Calculated properties

Crystal; Symmetry; Theory; Shear modulus (Hill average) [GPa]; Young's modulus (Hill average) [GPa]
In3GaP3Bi; Pmm2; PET-MAD-S 1.6 (machine-learned potential); 29.00; 74.47